DFT results

Pb5SSe4 (space group I4/m, tetragonal) / PET-OMat-S (machine-learned potential) / G_Hill 23.11 GPa / Hill Young's modulus E_H 59.24 GPa / C11 97.46 GPa / C12 25.55 GPa / C13 12.86 GPa / C33 110.2 GPa
CsH (space group Fm-3m, cubic), same cell size and shape as RbH / PBEsol+D3(BJ) / G_Hill 10.36 GPa / Hill Young's modulus E_H 26.59 GPa / C11 60.87 GPa / C12 0.15 GPa / C44 4.03 GPa
CuAl8 (space group I4/mmm, tetragonal) / PET-OMat-S (machine-learned potential) / G_Hill 26.76 GPa / Hill Young's modulus E_H 72.14 GPa / C11 116.5 GPa / C12 58.51 GPa / C13 62.21 GPa / C33 111.7 GPa
PbH3Br (space group Cmc21) / MACE-MPA-0+D3(BJ) (machine-learned potential) (remark: doubtful: it relaxed to a cell whose proportions differ from the given one's by over 8%) / G_Hill 3.10 GPa / Hill Young's modulus E_H 7.58 GPa / Hill-averaged Poisson ratio 0.224
CeCu3B2 (space group P6/mmm, hexagonal) / PET-OMat-S (machine-learned potential) / G_Hill 70.55 GPa / Hill Young's modulus E_H 181.7 GPa / C11 235.8 GPa / C12 88.31 GPa / C13 118.1 GPa / C33 169.5 GPa
Ru2RhNiAl4 (space group P4mm, tetragonal) / r²SCAN / G_Hill 117.1 GPa / Hill Young's modulus E_H 295.1 GPa / C11 336.4 GPa / C12 139.6 GPa / C13 132.7 GPa / C33 362.0 GPa
Ni2Cu7 (space group P-31m, trigonal) / EAM (force field) / G_Hill 58.92 GPa / Hill Young's modulus E_H 154.1 GPa / C11 233.7 GPa / C12 93.64 GPa / C13 74.17 GPa / C33 250.6 GPa
Sr2MnTaO6 (space group Fm-3m, cubic) / PBEsol (remark: doubtful: the cell is unstable against strain in DFT) / G_Hill 110.3 GPa / Hill Young's modulus E_H 278.0 GPa / C11 372.6 GPa / C12 103.3 GPa / C44 96.55 GPa / Hill-averaged Poisson ratio 0.260
C12H18Cd2Cl4N6S2 (space group P-1, triclinic) / rVV10 / G_Hill 4.78 GPa / Hill Young's modulus E_H 12.99 GPa / Hill-averaged Poisson ratio 0.361
C16H22Br6F2Sb2Sn (space group P-1, triclinic) / rVV10 / G_Hill 4.30 GPa / Hill Young's modulus E_H 11.40 GPa / Hill-averaged Poisson ratio 0.327
wurtzite HgS / r²SCAN+D3(BJ) / G_Hill 13.88 GPa / Hill Young's modulus E_H 38.69 GPa / energy relative to the P3221 phase 35.99 meV per atom / Hill-averaged Poisson ratio 0.394 / polycrystalline longitudinal sound velocity 3.249 km s⁻¹ / transverse sound velocity v_t of the polycrystalline aggregate 1.361 km s⁻¹; vs observed: HgS (cinnabar, P3121): longitudinal speed of sound 2.4 km/s, transverse speed of sound 1.27 km/s
CrTi2NbN4 (space group C2/m, monoclinic) / MACE-MPA-0 (machine-learned potential) / G_Hill 112.7 GPa / Hill Young's modulus E_H 290.8 GPa / Hill-averaged Poisson ratio 0.290 / polycrystalline longitudinal sound velocity 7.719 km s⁻¹ / transverse sound velocity v_t of the polycrystalline aggregate 4.197 km s⁻¹ / Debye temperature from elastic constants 655.3 K